Computed values

Task: estimate the LAK + Boltzmann transport with a constant relaxation time result for NaAlSi (space group P4/nmm) (structure optimized with r2SCAN) (remark: the same calculation in r2SCAN missed its lab check on Hall coefficients for a constant mean free path; a component's sign depends on the scattering that is assumed; so anisotropic that a polycrystal's value can lie far from the mean).
Answer: ordinary low-field Hall coefficient R_H for B ∥ a at 295 K (negative for electrons) 135 ×10⁻¹⁰ m³/C, weak-field ordinary Hall constant at 295 K for a c-axis field (positive if hole-like) -87.3 ×10⁻¹⁰ m³/C and direction-averaged initial slope dρ_H/dB of the ordinary Hall resistivity at 295 K (negative if electron-like) 60.8 ×10⁻¹⁰ m³/C

Task: estimate the LAK + Boltzmann transport with a constant relaxation time result for Sc4BCl6 (space group Pbam) (after r2SCAN structural relaxation, unit cell with c < a < b) (remark: the same calculation in r2SCAN missed its lab check on Hall coefficients for a constant mean free path; so anisotropic that a polycrystal's value can lie far from the mean).
Answer: ordinary low-field Hall coefficient R_H for B ∥ a at 295 K (negative for electrons) -13.8 ×10⁻¹⁰ m³/C, weak-field ordinary Hall coefficient at 295 K with the magnetic field along the b axis -13.9 ×10⁻¹⁰ m³/C, weak-field ordinary Hall constant at 295 K for a c-axis field (positive if hole-like) -123 ×10⁻¹⁰ m³/C and direction-averaged initial slope dρ_H/dB of the ordinary Hall resistivity at 295 K (negative if electron-like) -50.2 ×10⁻¹⁰ m³/C

Q: What does HSE06 + Boltzmann transport with a constant relaxation time give for HgTaS2 (space group R-3m) (r2SCAN structure) (remark: the same calculation in r2SCAN missed its lab check on Hall coefficients for a constant mean free path; without dispersion, so weakly bound layers or chains may lie too far apart; the lattice has imaginary phonons at 295 K in one or more functionals; so anisotropic that a polycrystal's value can lie far from the mean)?
A: The ordinary low-field Hall coefficient R_H for B ∥ a at 295 K (negative for electrons) is -1.73 ×10⁻¹⁰ m³/C, the weak-field ordinary Hall constant at 295 K for a c-axis field (positive if hole-like) is -3.13 ×10⁻¹⁰ m³/C and the direction-averaged initial slope dρ_H/dB of the ordinary Hall resistivity at 295 K (negative if electron-like) is -2.19 ×10⁻¹⁰ m³/C.

Task: estimate the r2SCAN + spin-orbit coupling + Boltzmann transport with a constant relaxation time result for AuTe2I (space group Pmma) (r²SCAN geometry, b < c < a setting) (remark: the same calculation in r2SCAN missed its lab check on Hall coefficients for a constant mean free path; without dispersion, so weakly bound layers or chains may lie too far apart; its Fermi surface is small, so slight doping could change this greatly; so anisotropic that a polycrystal's value can lie far from the mean).
Answer: ordinary low-field Hall coefficient R_H for B ∥ a at 295 K (negative for electrons) 80.6 ×10⁻¹⁰ m³/C, weak-field ordinary Hall coefficient at 295 K with the magnetic field along the b axis -391 ×10⁻¹⁰ m³/C, weak-field ordinary Hall constant at 295 K for a c-axis field (positive if hole-like) -88.9 ×10⁻¹⁰ m³/C and direction-averaged initial slope dρ_H/dB of the ordinary Hall resistivity at 295 K (negative if electron-like) -133 ×10⁻¹⁰ m³/C

Q: What does HSE06 + Boltzmann transport with a constant relaxation time give for LaRh3Ga2 (space group P6/mmm) (structure optimized with r2SCAN) (remark: the same calculation in r2SCAN missed its lab check on Hall coefficients for a constant mean free path; may not be converged; so anisotropic that a polycrystal's value can lie far from the mean)?
A: The ordinary low-field Hall coefficient R_H for B ∥ a at 295 K (negative for electrons) is -0.250 ×10⁻¹⁰ m³/C, the weak-field ordinary Hall constant at 295 K for a c-axis field (positive if hole-like) is 11.1 ×10⁻¹⁰ m³/C and the direction-averaged initial slope dρ_H/dB of the ordinary Hall resistivity at 295 K (negative if electron-like) is 3.53 ×10⁻¹⁰ m³/C.

Task: estimate the HSE06 + Boltzmann transport with a constant mean free path result for SrPtIn (space group Pnma) (r2SCAN structure, axes b < a < c) (remark: the same calculation in r2SCAN missed its lab check; so anisotropic that a polycrystal's value can lie far from the mean).
Answer: ordinary low-field Hall coefficient R_H for B ∥ a at 295 K (negative for electrons) 3.30 ×10⁻¹⁰ m³/C, weak-field ordinary Hall coefficient at 295 K with the magnetic field along the b axis -4.75 ×10⁻¹⁰ m³/C, weak-field ordinary Hall constant at 295 K for a c-axis field (positive if hole-like) 2.61 ×10⁻¹⁰ m³/C and direction-averaged initial slope dρ_H/dB of the ordinary Hall resistivity at 295 K (negative if electron-like) 0.388 ×10⁻¹⁰ m³/C

Task: estimate the r2SCAN + Boltzmann transport with a constant mean free path result for TiRuSi (space group Ima2) (after r2SCAN structural relaxation, unit cell with c < a < b) (remark: this method missed its lab check; a component's sign depends on the scattering that is assumed; the bands' parts of the mean Hall coefficient nearly cancel, so unequal scattering could change even its sign; so anisotropic that a polycrystal's value can lie far from the mean).
Answer: ordinary low-field Hall coefficient R_H for B ∥ a at 295 K (negative for electrons) 0.354 ×10⁻¹⁰ m³/C, weak-field ordinary Hall coefficient at 295 K with the magnetic field along the b axis 6.07 ×10⁻¹⁰ m³/C, weak-field ordinary Hall constant at 295 K for a c-axis field (positive if hole-like) -11.6 ×10⁻¹⁰ m³/C and direction-averaged initial slope dρ_H/dB of the ordinary Hall resistivity at 295 K (negative if electron-like) -1.74 ×10⁻¹⁰ m³/C

Q: What does PBEsol + Boltzmann transport with a constant relaxation time give for YAlGe (space group Cmcm) (geometry optimized at the r²SCAN level, axis convention a < c < b) (remark: the same calculation in r2SCAN missed its lab check on Hall coefficients for a constant mean free path; a component's sign depends on the scattering that is assumed; so anisotropic that a polycrystal's value can lie far from the mean)?
A: The ordinary low-field Hall coefficient R_H for B ∥ a at 295 K (negative for electrons) is -1.47 ×10⁻¹⁰ m³/C, the weak-field ordinary Hall coefficient at 295 K with the magnetic field along the b axis is -3.89 ×10⁻¹⁰ m³/C, the weak-field ordinary Hall constant at 295 K for a c-axis field (positive if hole-like) is 7.79 ×10⁻¹⁰ m³/C and the direction-averaged initial slope dρ_H/dB of the ordinary Hall resistivity at 295 K (negative if electron-like) is 0.811 ×10⁻¹⁰ m³/C.

Task: estimate the r2SCAN + spin-orbit coupling + Boltzmann transport with a constant mean free path result for MgPd5P (space group P4/mmm) (structure optimized with r2SCAN) (remark: the same calculation in r2SCAN missed its lab check; the mean Hall coefficient's sign depends on the scattering that is assumed).
Answer: ordinary low-field Hall coefficient R_H for B ∥ a at 295 K (negative for electrons) 5.71 ×10⁻¹⁰ m³/C, weak-field ordinary Hall constant at 295 K for a c-axis field (positive if hole-like) 0.000 ×10⁻¹⁰ m³/C and direction-averaged initial slope dρ_H/dB of the ordinary Hall resistivity at 295 K (negative if electron-like) 3.80 ×10⁻¹⁰ m³/C

Task: estimate the r2SCAN + spin-orbit coupling + Boltzmann transport with a constant mean free path result for ScRh6P4 (space group P-6) (r2SCAN structure) (remark: the same calculation in r2SCAN missed its lab check; so anisotropic that a polycrystal's value can lie far from the mean).
Answer: ordinary low-field Hall coefficient R_H for B ∥ a at 295 K (negative for electrons) -5.69 ×10⁻¹⁰ m³/C, weak-field ordinary Hall constant at 295 K for a c-axis field (positive if hole-like) -2.73 ×10⁻¹⁰ m³/C and direction-averaged initial slope dρ_H/dB of the ordinary Hall resistivity at 295 K (negative if electron-like) -4.70 ×10⁻¹⁰ m³/C

Q: What does PBEsol + Boltzmann transport with a constant mean free path give for CsCl-type YAg (structure optimized with r2SCAN) (remark: the same calculation in r2SCAN missed its lab check)?
A: The ordinary Hall coefficient for ω_cτ ≪ 1 at 295 K (R_H < 0 for electrons) is 1.44 ×10⁻¹⁰ m³/C.

Q: What does r2SCAN + spin-orbit coupling + Boltzmann transport with a constant relaxation time give for La4C2Br5 (space group Immm) (r2SCAN-relaxed structure, a < b < c) (remark: the same calculation in r2SCAN missed its lab check on Hall coefficients for a constant mean free path; without dispersion, so weakly bound layers or chains may lie too far apart; a component's sign depends on the scattering that is assumed; may not be converged; so anisotropic that a polycrystal's value can lie far from the mean; numerically unsure, as it hardly conducts in one direction)?
A: The ordinary low-field Hall coefficient R_H for B ∥ a at 295 K (negative for electrons) is -78.3 ×10⁻¹⁰ m³/C, the weak-field ordinary Hall coefficient at 295 K with the magnetic field along the b axis is -18.4 ×10⁻¹⁰ m³/C, the weak-field ordinary Hall constant at 295 K for a c-axis field (positive if hole-like) is -23.6 ×10⁻¹⁰ m³/C and the direction-averaged initial slope dρ_H/dB of the ordinary Hall resistivity at 295 K (negative if electron-like) is -40.1 ×10⁻¹⁰ m³/C.

Task: estimate the r2SCAN + Boltzmann transport with a constant relaxation time result for rammelsbergite (NiAs2) (space group Pnnm) (r2SCAN structure, axes c < a < b) (remark: this method missed its lab check on Hall coefficients for a constant mean free path; the mean Hall coefficient's sign depends on the scattering that is assumed).
Answer: ordinary low-field Hall coefficient R_H for B ∥ a at 295 K (negative for electrons) 3.02 ×10⁻¹⁰ m³/C, weak-field ordinary Hall coefficient at 295 K with the magnetic field along the b axis 1.81 ×10⁻¹⁰ m³/C, weak-field ordinary Hall constant at 295 K for a c-axis field (positive if hole-like) -2.50 ×10⁻¹⁰ m³/C and direction-averaged initial slope dρ_H/dB of the ordinary Hall resistivity at 295 K (negative if electron-like) 0.778 ×10⁻¹⁰ m³/C

Q: What does PBEsol + Boltzmann transport with a constant relaxation time give for YRhGe (space group Pnma) (r²SCAN meta-GGA geometry, axes labelled c, a, b from longest to shortest) (remark: the same calculation in r2SCAN missed its lab check on Hall coefficients for a constant mean free path)?
A: The ordinary low-field Hall coefficient R_H for B ∥ a at 295 K (negative for electrons) is 1.94 ×10⁻¹⁰ m³/C, the weak-field ordinary Hall coefficient at 295 K with the magnetic field along the b axis is 2.07 ×10⁻¹⁰ m³/C, the weak-field ordinary Hall constant at 295 K for a c-axis field (positive if hole-like) is -3.09 ×10⁻¹⁰ m³/C and the direction-averaged initial slope dρ_H/dB of the ordinary Hall resistivity at 295 K (negative if electron-like) is 0.306 ×10⁻¹⁰ m³/C.

Q: What does PBEsol + Boltzmann transport with a constant relaxation time give for beta-NbPt3 (r2SCAN-relaxed structure, a < b < c) (remark: the same calculation in r2SCAN missed its lab check on Hall coefficients for a constant mean free path; the mean Hall coefficient's sign depends on the scattering that is assumed; so anisotropic that a polycrystal's value can lie far from the mean)?
A: The direction-averaged initial slope dρ_H/dB of the ordinary Hall resistivity at 295 K (negative if electron-like) is 1.34 ×10⁻¹⁰ m³/C.

Q: What does r2SCAN + spin-orbit coupling + Boltzmann transport with a constant mean free path give for Nb2InC MAX phase (space group P63/mmc) (r2SCAN structure) (remark: the same calculation in r2SCAN missed its lab check)?
A: The ordinary low-field Hall coefficient R_H for B ∥ a at 295 K (negative for electrons) is -1.24 ×10⁻¹⁰ m³/C, the weak-field ordinary Hall constant at 295 K for a c-axis field (positive if hole-like) is 0.311 ×10⁻¹⁰ m³/C and the direction-averaged initial slope dρ_H/dB of the ordinary Hall resistivity at 295 K (negative if electron-like) is -0.722 ×10⁻¹⁰ m³/C.

Q: What does HSE06 + Boltzmann transport with a constant relaxation time give for hexagonal dinickel phosphide (structure optimized with r2SCAN) (remark: the same calculation in r2SCAN missed its lab check on Hall coefficients for a constant mean free path; a component's sign depends on the scattering that is assumed)?
A: The ordinary low-field Hall coefficient R_H for B ∥ a at 295 K (negative for electrons) is 2.13 ×10⁻¹⁰ m³/C, the weak-field ordinary Hall constant at 295 K for a c-axis field (positive if hole-like) is -1.07 ×10⁻¹⁰ m³/C and the direction-averaged initial slope dρ_H/dB of the ordinary Hall resistivity at 295 K (negative if electron-like) is 1.06 ×10⁻¹⁰ m³/C.

Task: estimate the LAK + Boltzmann transport with a constant mean free path result for Ru3Sn7 (space group Im-3m) (structure optimized with r2SCAN) (remark: the same calculation in r2SCAN missed its lab check).
Answer: ordinary Hall coefficient for ω_cτ ≪ 1 at 295 K (R_H < 0 for electrons) 7.56 ×10⁻¹⁰ m³/C

Task: estimate the PBEsol + Boltzmann transport with a constant relaxation time result for CaNiGe (space group P4/nmm) (structure optimized with r2SCAN) (remark: the same calculation in r2SCAN missed its lab check on Hall coefficients for a constant mean free path; so anisotropic that a polycrystal's value can lie far from the mean).
Answer: ordinary low-field Hall coefficient R_H for B ∥ a at 295 K (negative for electrons) 2.07 ×10⁻¹⁰ m³/C, weak-field ordinary Hall constant at 295 K for a c-axis field (positive if hole-like) 2.04 ×10⁻¹⁰ m³/C and direction-averaged initial slope dρ_H/dB of the ordinary Hall resistivity at 295 K (negative if electron-like) 2.06 ×10⁻¹⁰ m³/C

Q: What does HSE06 + Boltzmann transport with a constant relaxation time give for L10 TiIr (structure optimized with r2SCAN) (remark: the same calculation in r2SCAN missed its lab check on Hall coefficients for a constant mean free path; the lattice has imaginary phonons at 295 K in one or more functionals; the mean Hall coefficient's sign depends on the scattering that is assumed)?
A: The ordinary low-field Hall coefficient R_H for B ∥ a at 295 K (negative for electrons) is 0.859 ×10⁻¹⁰ m³/C, the weak-field ordinary Hall constant at 295 K for a c-axis field (positive if hole-like) is 0.126 ×10⁻¹⁰ m³/C and the direction-averaged initial slope dρ_H/dB of the ordinary Hall resistivity at 295 K (negative if electron-like) is 0.615 ×10⁻¹⁰ m³/C.

Task: estimate the LAK + Boltzmann transport with a constant relaxation time result for A15 Mo3Os (space group Pm-3n) (structure optimized with r2SCAN) (remark: the same calculation in r2SCAN missed its lab check on Hall coefficients for a constant mean free path; the mean Hall coefficient's sign depends on the scattering that is assumed).
Answer: ordinary Hall coefficient for ω_cτ ≪ 1 at 295 K (R_H < 0 for electrons) 0.487 ×10⁻¹⁰ m³/C

Q: What does r2SCAN + spin-orbit coupling + Boltzmann transport with a constant mean free path give for Pd5As (space group C2/m) (r2SCAN-relaxed structure, a < b < c) (remark: the same calculation in r2SCAN missed its lab check)?
A: The direction-averaged initial slope dρ_H/dB of the ordinary Hall resistivity at 295 K (negative if electron-like) is -0.640 ×10⁻¹⁰ m³/C.

Q: What does r2SCAN + Boltzmann transport with a constant relaxation time give for 1T-Nb2CS2 (structure optimized with r2SCAN) (remark: this method missed its lab check on Hall coefficients for a constant mean free path; without dispersion, so weakly bound layers or chains may lie too far apart; so anisotropic that a polycrystal's value can lie far from the mean; numerically unsure, as it hardly conducts in one direction)?
A: The ordinary low-field Hall coefficient R_H for B ∥ a at 295 K (negative for electrons) is -0.448 ×10⁻¹⁰ m³/C, the weak-field ordinary Hall constant at 295 K for a c-axis field (positive if hole-like) is -2.71 ×10⁻¹⁰ m³/C and the direction-averaged initial slope dρ_H/dB of the ordinary Hall resistivity at 295 K (negative if electron-like) is -1.20 ×10⁻¹⁰ m³/C.

Q: What does HSE06 + Boltzmann transport with a constant mean free path give for TiIrSi (space group Pnma) (r2SCAN structure, axes b < a < c) (remark: the same calculation in r2SCAN missed its lab check; a component's sign depends on the scattering that is assumed)?
A: The ordinary low-field Hall coefficient R_H for B ∥ a at 295 K (negative for electrons) is -1.33 ×10⁻¹⁰ m³/C, the weak-field ordinary Hall coefficient at 295 K with the magnetic field along the b axis is 0.008 ×10⁻¹⁰ m³/C, the weak-field ordinary Hall constant at 295 K for a c-axis field (positive if hole-like) is -0.888 ×10⁻¹⁰ m³/C and the direction-averaged initial slope dρ_H/dB of the ordinary Hall resistivity at 295 K (negative if electron-like) is -0.736 ×10⁻¹⁰ m³/C.

Q: What does LAK + Boltzmann transport with a constant mean free path give for ZrCuSi2 (space group P4/nmm) (r2SCAN structure) (remark: the same calculation in r2SCAN missed its lab check)?
A: The ordinary low-field Hall coefficient R_H for B ∥ a at 295 K (negative for electrons) is 6.63 ×10⁻¹⁰ m³/C, the weak-field ordinary Hall constant at 295 K for a c-axis field (positive if hole-like) is 1.67 ×10⁻¹⁰ m³/C and the direction-averaged initial slope dρ_H/dB of the ordinary Hall resistivity at 295 K (negative if electron-like) is 4.98 ×10⁻¹⁰ m³/C.

Task: estimate the PBEsol + Boltzmann transport with a constant relaxation time result for Hf2NiP (space group P2_1/m) (r²SCAN meta-GGA geometry, axes labelled c, a, b from longest to shortest) (remark: the same calculation in r2SCAN missed its lab check on Hall coefficients for a constant mean free path; a component's sign depends on the scattering that is assumed; so anisotropic that a polycrystal's value can lie far from the mean).
Answer: direction-averaged initial slope dρ_H/dB of the ordinary Hall resistivity at 295 K (negative if electron-like) 1.77 ×10⁻¹⁰ m³/C

Q: What does HSE06 + Boltzmann transport with a constant relaxation time give for Ti3Ni4 (space group R-3) (structure optimized with r2SCAN) (remark: the same calculation in r2SCAN missed its lab check on Hall coefficients for a constant mean free path)?
A: The ordinary low-field Hall coefficient R_H for B ∥ a at 295 K (negative for electrons) is 1.99 ×10⁻¹⁰ m³/C, the weak-field ordinary Hall constant at 295 K for a c-axis field (positive if hole-like) is 1.54 ×10⁻¹⁰ m³/C and the direction-averaged initial slope dρ_H/dB of the ordinary Hall resistivity at 295 K (negative if electron-like) is 1.84 ×10⁻¹⁰ m³/C.

Task: estimate the r2SCAN + Boltzmann transport with a constant mean free path result for Ba5Ga5Pb (space group P-6m2) (structure optimized with r2SCAN) (remark: this method missed its lab check; may not be converged).
Answer: ordinary low-field Hall coefficient R_H for B ∥ a at 295 K (negative for electrons) 13.9 ×10⁻¹⁰ m³/C, weak-field ordinary Hall constant at 295 K for a c-axis field (positive if hole-like) -2.03 ×10⁻¹⁰ m³/C and direction-averaged initial slope dρ_H/dB of the ordinary Hall resistivity at 295 K (negative if electron-like) 8.57 ×10⁻¹⁰ m³/C

Task: estimate the LAK + Boltzmann transport with a constant relaxation time result for YCBr (space group C2/m) (r²SCAN meta-GGA geometry, axes labelled c, a, b from longest to shortest) (remark: the same calculation in r2SCAN missed its lab check on Hall coefficients for a constant mean free path; without dispersion, so weakly bound layers or chains may lie too far apart; so anisotropic that a polycrystal's value can lie far from the mean; numerically unsure, as it hardly conducts in one direction).
Answer: direction-averaged initial slope dρ_H/dB of the ordinary Hall resistivity at 295 K (negative if electron-like) -2.10 ×10⁻¹⁰ m³/C

Q: What does PBEsol + Boltzmann transport with a constant relaxation time give for LaRuGe3 (space group I4mm) (structure optimized with r2SCAN) (remark: the same calculation in r2SCAN missed its lab check on Hall coefficients for a constant mean free path)?
A: The ordinary low-field Hall coefficient R_H for B ∥ a at 295 K (negative for electrons) is 2.09 ×10⁻¹⁰ m³/C, the weak-field ordinary Hall constant at 295 K for a c-axis field (positive if hole-like) is 3.99 ×10⁻¹⁰ m³/C and the direction-averaged initial slope dρ_H/dB of the ordinary Hall resistivity at 295 K (negative if electron-like) is 2.72 ×10⁻¹⁰ m³/C.

Q: What does LAK + Boltzmann transport with a constant relaxation time give for RhPb2 (space group I4/mcm) (r2SCAN structure) (remark: the same calculation in r2SCAN missed its lab check on Hall coefficients for a constant mean free path; the mean Hall coefficient's sign depends on the scattering that is assumed)?
A: The ordinary low-field Hall coefficient R_H for B ∥ a at 295 K (negative for electrons) is 2.91 ×10⁻¹⁰ m³/C, the weak-field ordinary Hall constant at 295 K for a c-axis field (positive if hole-like) is -1.28 ×10⁻¹⁰ m³/C and the direction-averaged initial slope dρ_H/dB of the ordinary Hall resistivity at 295 K (negative if electron-like) is 1.51 ×10⁻¹⁰ m³/C.

Task: estimate the r2SCAN + Boltzmann transport with a constant mean free path result for Y3Ge4 (space group Cmcm) (r2SCAN-relaxed structure, a < b < c) (remark: this method missed its lab check).
Answer: ordinary low-field Hall coefficient R_H for B ∥ a at 295 K (negative for electrons) 2.26 ×10⁻¹⁰ m³/C, weak-field ordinary Hall coefficient at 295 K with the magnetic field along the b axis 11.4 ×10⁻¹⁰ m³/C, weak-field ordinary Hall constant at 295 K for a c-axis field (positive if hole-like) 6.79 ×10⁻¹⁰ m³/C and direction-averaged initial slope dρ_H/dB of the ordinary Hall resistivity at 295 K (negative if electron-like) 6.82 ×10⁻¹⁰ m³/C